DFT results

TlP₅ (010) surface (Pmc2₁, no. 26), Tl-terminated, with P beneath
functional: DFT-r2SCAN
perpendicular relaxation of the outermost thallium atoms away from the slab's central plane: -0.10 Å

ScAg₂Al (100) surface (Fm-3m, no. 225), terminated by 2 Ag, with ScAl beneath
functional: DFT-r2SCAN
workfunction: 4.19 eV